| compound | symmetry | system | theory | result |
|---|---|---|---|---|
| Fe2Co4InAl | R-3m | +1.2% biaxial strain in the (0001) plane | DFT (PBEsol) | volume 12.1 Å³ per atom |
| Sn2CdSeTe2 | P3m1 | using the Sn2GeSeTe2 cell parameters | DFT (PBE) | mean distance to the nearest neighbour 2.998 Å; mean distance from the Cd site to its 6 nearest neighbours 3.021 Å |
| GaAlO3 | R3c | -2% uniaxial strain along [0001] | DFT (PBE) | lattice constant a 4.960 Å; lattice constant c 13.08 Å; density 5.174 g/cm³; mean distance to the nearest neighbour 1.898 Å; shortest distance from O to its first shell of neighbours 1.889 Å; longest distance from O to its first shell of neighbours 2.114 Å |
| Pb2ZrTiO6 | Fm-3m | - | r2SCAN0 | computed smallest direct gap 5.037 eV |